a free-standing (110) film of 6 cation layers cut from rutile (P42/mnm) TiO2, 2×1 cell, bare, doped with 2 Sm for Ti and 1 O vacancy per 38 Å² cell, dopants in the middle layers / r2SCAN on r2SCAN+rVV10 geometries (remark: not checked against measurements) / solution energy (taking up bixbyite Sm2O3 and giving off rutile TiO2) 0.648 eV per Sm / magnitude of the change in the vacuum-level step ΔE_vac due to doping 0.46 eV
freestanding Hf0.5Zr0.5O2 membrane with (001) faces and 6 cation layers, derived from the polar oIII polymorph (Pca2_1), polar along c, Hf and Zr alternating plane by plane, 1×2 supercell, 2 OH⁻ added to the positive end and 2 H⁺ added to the negative end of the polarization, 2 Sm replacing Hf and 1 missing O per 53 Å² cell, dopants placed in the outermost cation layer at the negative end / PBEsol on r2SCAN+rVV10 geometries (remark: not checked against measurements; includes a lasting rearrangement of the host) / Sm incorporation energy from bixbyite Sm2O3 with monoclinic HfO2 formed -0.509 eV per Sm